Sr2AuSn3 (Cm) by r2SCAN meta-GGA -> V_zz(Au) -7.13 ×10²¹ V/m², asymmetry parameter of the electric field gradient at Au 0.40, Au NQCC (absolute value) 94.2 MHz, highest nuclear quadrupole resonance frequency of gold 48.4 MHz
SrAuSn2 (P21/m) by r2SCAN meta-GGA -> Au NQCC (absolute value) 129 MHz, highest nuclear quadrupole resonance frequency of gold 64.6 MHz
orthorhombic IrY2La (Pnma) by r2SCAN meta-GGA -> V_zz(La) -8.43 ×10²¹ V/m², asymmetry parameter of the electric field gradient at La 0.01, La NQCC (absolute value) 42.0 MHz, highest nuclear quadrupole resonance frequency of lanthanum 9.00 MHz, V_zz(Y) -6.00 ×10²¹ V/m², asymmetry parameter of the electric field gradient at Y 0.99
IrCuZn2 (I4/mmm) by r2SCAN meta-GGA -> V_zz(Ir) 11.2 ×10²¹ V/m², asymmetry parameter of the electric field gradient at Ir 0.00, Ir NQCC (absolute value) 221 MHz, highest nuclear quadrupole resonance frequency of iridium 111 MHz
tetragonal GaIrNiSc (I-4m2), 193Ir Mössbauer spectrum by r2SCAN meta-GGA -> Ir Mössbauer ΔE_Q 0.93 mm/s, V_zz(Ir) 6.02 ×10²¹ V/m², asymmetry parameter of the electric field gradient at Ir 0.00
monoclinic Ru2BaO8 (C2/m) by r2SCAN meta-GGA -> spin wave stiffness D 159 meV Å², exchange constant A 0.71 pJ/m
monoclinic PdBa6As2 (C2/m) by r2SCAN+rVV10 -> net spin moment 0.00 μB/atom
monoclinic Cd2Si2AsP3 (C2) by r2SCAN meta-GGA -> one-dimensional rms displacement of Cd atoms at 298 K 0.111 Å, one-dimensional rms displacement of Si atoms at 298 K 0.082 Å, one-dimensional rms displacement of As atoms at 298 K 0.088 Å, one-dimensional rms displacement of P atoms at 298 K 0.087 Å
alpha-MnC2O4·2H2O by r2SCAN with spin–orbit coupling -> MCA energy 0.017 meV per magnetic atom
NiRh3Ir (P-1) by r2SCAN meta-GGA -> V_zz(Ir) 2.70 ×10²¹ V/m², asymmetry parameter of the electric field gradient at Ir 0.78
mullite-type PbAlO4B by r2SCAN meta-GGA -> effective mass of the electron polaron 1.6 m₀
monoclinic Al11IrSr (C2/m) by r2SCAN meta-GGA -> Ir NQCC (absolute value) 49.0 MHz, highest nuclear quadrupole resonance frequency of iridium 24.5 MHz
tetragonal Al4V2Ca (I4/mmm) by r2SCAN meta-GGA -> distance to the convex hull 26 meV atom⁻¹
tetragonal PtCoSc2 (P4/mmm) by r2SCAN meta-GGA -> V_zz(Pt) -14.6 ×10²¹ V/m², asymmetry parameter of the electric field gradient at Pt 0.00
monoclinic Bi2CaO4 (C2/c), interstitial Bi (Bi_{i}) by HSE06 hybrid DFT (remark: further charges may be stable) -> transition level (+4/+3) above E_v 0.29 eV, transition level (+4/+3) below E_c 3.38 eV, transition level (+3/+1) above E_v 2.28 eV, transition level (+3/+1) below E_c 1.39 eV, transition level (+1/−1) above E_v 2.37 eV, transition level (+1/−1) below E_c 1.30 eV
tetragonal CeOI (P4/nmm) by HSE06 hybrid DFT -> calculated band-gap energy 3.27 eV
TiSn9O20 (C2/m), Cl on O's site, site 4i at 0.06 0 0.25 by r2SCAN with HSE06 band edges (remark: further charges may be stable) -> donor level (+1/0) below E_c 0.33 eV
hexagonal AgYO2 (P63/mmc), n-type conduction by r2SCAN with spin–orbit coupling -> thermopower S with 1e+21 carriers/cm³ at 600 K -50 μV/K
hexagonal GaPtTa (P63/mmc) by r2SCAN meta-GGA -> V_zz(Pt) 10.6 ×10²¹ V/m², asymmetry parameter of the electric field gradient at Pt 0.00
tetragonal AuPt6V (P4/mmm), 197Au Mössbauer spectrum by r2SCAN meta-GGA -> Au Mössbauer ΔE_Q 0.63 mm/s, V_zz(Au) 5.90 ×10²¹ V/m², asymmetry parameter of the electric field gradient at Au 0.00
orthorhombic Ni2GeSe3 (Imm2) by r2SCAN meta-GGA -> Néel point 32 K, mean-field critical temperature 68 K, bandwidth of the spin-wave dispersion 130 meV
rhombohedral Zn2NiBa2 (R-3m) by r2SCAN meta-GGA -> density of states at the Fermi level 0.69 per eV per atom
triclinic In2ZnTeSe3 (P1), substitutional Li on the Zn site (LiZn) by r2SCAN+rVV10 with HSE06 band edges (remark: further charges may be stable) -> Franck–Condon shift for electron capture at charge 0 0.24 eV, average phonon energy for electron capture in charge state 0 26 meV, lower bound on the Huang–Rhys factor S for electron capture in charge state 0 9.4, configuration-coordinate crossing-point barrier for electron capture by the 0 charge state 1.52 eV, photoluminescence peak energy for radiative recombination of a conduction-band electron with the defect in charge state 0 1.21 eV, spectral width of the emission at T = 300 K (e⁻ capture, initial q = 0) 0.27 eV
cubic OsFr2Cl6 (Fm-3m) by r2SCAN with spin–orbit coupling -> magnetic anisotropy constant K -1.94 MJ/m³, MCA energy -3.3 meV per magnetic atom
orthorhombic Nb2MgO6 (Pbcn), substitutional F on the O site (FO), 8d (0.08, 0.12, 0.59), at the defect's most favourable chemical potentials by r2SCAN with HSE06 band edges -> ΔE_f(q = 0) with the Fermi energy at the VBM 0.77 eV
cubic Nb3CrBa4O12 (Im-3m) by r2SCAN meta-GGA -> magnetic ordering (Curie) temperature 435 K, mean-field critical temperature 509 K, Curie–Weiss θ 509 K
monoclinic In2Se5 (Cc), n-type conduction by HSE06 with spin–orbit coupling -> thermopower S with 1e+21 carriers/cm³ at 300 K -37 μV/K
monoclinic C7H19Cl2IrOP2 (Pc) by r2SCAN+rVV10 -> O NQCC (absolute value) 0.261 MHz, highest nuclear quadrupole resonance frequency of oxygen 0.074 MHz
northupite (Na3MgC2O6Cl), T = 300 K by r2SCAN meta-GGA -> percentage contribution of four-phonon processes to the scattering of heat-carrying phonons 9
orthorhombic CrCuTl2S4 (Fddd) by r2SCAN with spin–orbit coupling -> m_orb(Cr) for M ∥ b -0.005 Bohr magnetons
monoclinic Nb13CuO33 (C2/m), interstitial Nb (Nb_{i}), optimal growth conditions for forming the defect by r2SCAN with HSE06 band edges (remark: further charges may be stable; By its imaginary polar vibration the perfect crystal would distort at 0 K, and these numbers are for the undistorted form) -> ΔE_f(q = +5) with the Fermi energy at the VBM -3.67 eV
Ca6N3Se (P21/m) by r2SCAN meta-GGA -> ΔH_f -1.13 eV per atom